DFT results

Formula	System	Theory	Remark	Equilibrium charge state for EF = E_VBM of 4H-SiC [e]	q(EF = EC), 4H-SiC [e]
threefold-coordinated Si atom with one dangling bond and three C neighbours, near the interface between SiO₂ and 4H-SiC(112̄0)	depth 0.8 Å in 4H-SiC, interface 2	DFT (r2SCAN)	one site in one model; shallow levels aren't counted	1	-1